First-principles data

* tetragonal Mg3BN3 (P4/mmm, #123), (110) facet, 6.5 Å thick layer: HSE06 calculated smallest direct gap 2.177 eV